Calculated properties

KYMg₄Se₆ (P-3m1), temperature: 300 by r2SCAN meta-GGA => κL,c(300 K) from DFT (r2SCAN) + phonon BTE 2.67 W/m·K
gamma-lithium metaborate, temperature: 300 by r2SCAN meta-GGA => κL,c(300 K) from DFT (r2SCAN) + phonon BTE 37.77 W/m·K
CuPdSe₂Cl (Pnma), temperature: 300 by r²SCAN+rVV10 => κL,c(300 K) from DFT (r2SCAN) + phonon BTE 4.81 W/m·K
CaLa₂Al₂O₇ (I4/mmm), temperature: 300 by r2SCAN meta-GGA => κL,c(300 K) from DFT (r2SCAN) + phonon BTE 3.94 W/m·K